Calculated properties

- ordered Sc₂Se₁.₅Te₁.₅ [Pm]: PBE+D3(BJ) heat of formation -1.40 eV atom⁻¹
- double perovskite Ba₂CdOsO₆: DFT (r2SCAN) (remark: doubtful: it includes the strain energy of another functional's geometry) heat of formation -2.08 eV atom⁻¹
- Y₃Sc₂Al₂N₇ [R3m]: DFT (r2SCAN) (remark: doubtful: it includes the strain energy of another functional's geometry) heat of formation -1.74 eV atom⁻¹
- TaW₂MoSe₈ [P3m1]: PBE+D3(BJ) heat of formation -0.64 eV atom⁻¹
- InYAl₂N₄ [Pm]: DFT (PBE) heat of formation -0.94 eV atom⁻¹
- Hf₂IrNi [P4/mmm]: DFT (PBE) heat of formation -0.66 eV atom⁻¹
- Nb₃Co₃SnGeSi₂ [Pm]: rev-vdW-DF2 heat of formation -0.29 eV atom⁻¹
- ordered AlSe₀.₅S₀.₅ [R3m]: PBE+D3(BJ) heat of formation -0.78 eV atom⁻¹
- CoNiCu [Imm2]: SevenNet-l3i5 (machine-learned potential) heat of formation 0.07 eV atom⁻¹
- AuSn₂Sb₂ [C222]: SevenNet-l3i5 (machine-learned potential) heat of formation 0.00 eV atom⁻¹
- rutile-type ZrO₂: DFT (LDA) (remark: doubtful: it includes the strain energy of another functional's geometry) heat of formation -3.73 eV atom⁻¹ [expt.: ZrO2 (phase not stated): formation enthalpy = -1098.2 kJ/mol]
- AuAg₂In [P3m1]: r²SCAN+D3(BJ) (remark: doubtful: it includes the strain energy of another functional's geometry) heat of formation 0.01 eV atom⁻¹
- In₅GaN₆ [Cm]: DFT (PBE) heat of formation -0.12 eV atom⁻¹
- GeSc₄Te₇ [P3̄m1]: rVV10 heat of formation -0.96 eV atom⁻¹
- In₂NP [P6̄m2]: rev-vdW-DF2 heat of formation 0.69 eV atom⁻¹
- AgPO₂H₂ [C2/m]: DFT (LDA) (remark: doubtful: it includes the strain energy of another functional's geometry) heat of formation -0.84 eV atom⁻¹
- LaPt₅ [P6/mmm]: DFT (PBEsol) heat of formation -0.74 eV atom⁻¹
- ordered Ga₀.₈Al₀.₂P [Cm]: DFT (PBEsol) (remark: doubtful: it includes the strain energy of another functional's geometry) heat of formation -0.47 eV atom⁻¹
- LaYPt₄Ga₄ [P4mm]: PET-MAD-S 1.6 (machine-learned potential) heat of formation -1.05 eV atom⁻¹
- InN: MS2 heat of formation 0.05 eV atom⁻¹ [expt.: formation enthalpy = -21 kJ/mol (wurtzite, 298 K)]
- KWO₃ [Pm3̄m]: DFT (r2SCAN) heat of formation -2.33 eV atom⁻¹
- Ga₂PbGeI₂, 2D slab: DFT (PBE) heat of formation -0.15 eV atom⁻¹
- ordered Zr₀.₅Ti₀.₅O₂ [I4̄m2]: DFT (r2SCAN) heat of formation -3.48 eV atom⁻¹ [expt.: ZrTiO4 (Pbcn): formation enthalpy = -2024.1 kJ/mol (298 K)]
- VNbN [P3m1]: DFT (PBEsol) heat of formation -0.95 eV atom⁻¹